compound; symmetry; system; theory; result
Ir; Fm-3m; solute Mo on the (111) surface, unreconstructed, with the B step (close-packed, with a triangular microfacet), on the vicinal (332) surface with terraces 12.5 Å wide, one Mo per 8.1 Å of step, with Mo in place of a top-layer Ir atom at the step's foot; RPBE on rescaled PBEsol geometries; magnetic moment on the Mo atom 0.0 Bohr magnetons
hexagonal niobium diboride; P6/mmm; migration of the molybdenum interstitial; DFT-r2SCAN; "Mo magnetic moment in the lowest-energy configuration 0 Bohr magnetons; relaxation volume in the lowest-energy state 26.7 Å3; nearest molybdenum-boron separation in the lowest-energy state 2.02 Å"
hexagonal hafnium; P6_3/mmc; Mo_Hf defect; DFT-r2SCAN; "magnetic moment on the Mo atom 0 Bohr magnetons; trace of the relaxation volume tensor -6.9 Å3; d_min(Mo-Hf) 2.87 Å"